Calculated properties

HSE06 predicts that α-Sr2V2O7 (P-1) has a high-frequency dielectric constant of 3.22, a lowest zone-centre optical mode frequency of 42 cm⁻¹ and a maximum zone-center phonon frequency with LO-TO splitting of 1003 cm⁻¹.
r2SCAN predicts that monoclinic CdCu2GeSe2S2 (C2, #5) has a high-frequency dielectric constant of 9.61.
r2SCAN predicts that monoclinic GaZnAgS3 (Cm, #8) has a high-frequency dielectric constant of 6.04, a lowest zone-centre optical mode frequency of 45 cm⁻¹, a maximum zone-center phonon frequency with LO-TO splitting of 409 cm⁻¹ and a mean wavenumber of the polar vibrational modes of 240 cm⁻¹.
r²SCANh gives rhombohedral CdBa2TeO6 (R-3, #148) a high-frequency dielectric constant of 3.90, a lowest zone-centre optical mode frequency of 25 cm⁻¹ and a maximum zone-center phonon frequency with LO-TO splitting of 751 cm⁻¹.
r²SCANh predicts that Sc2TiO5 (Cmc21) has a high-frequency dielectric constant of 4.15, a lowest zone-centre optical mode frequency of 116 cm⁻¹ and a maximum zone-center phonon frequency with LO-TO splitting of 873 cm⁻¹.
r²SCANh gives orthorhombic RbNb3O12Te2 (Pbcm, #57) a high-frequency dielectric constant of 4.28, a lowest zone-centre optical mode frequency of 55 cm⁻¹ and a maximum zone-center phonon frequency with LO-TO splitting of 921 cm⁻¹.
r²SCAN0 predicts that monoclinic TaLaBa2O6 (C2/m, #12) has a high-frequency dielectric constant of 3.90, a lowest zone-centre optical mode frequency of 62 cm⁻¹ and a maximum zone-center phonon frequency with LO-TO splitting of 815 cm⁻¹.
r²SCANh gives monoclinic GaCuTeS (Cc, #9) a high-frequency dielectric constant of 8.43, a lowest zone-centre optical mode frequency of 70 cm⁻¹ and a maximum zone-center phonon frequency with LO-TO splitting of 358 cm⁻¹.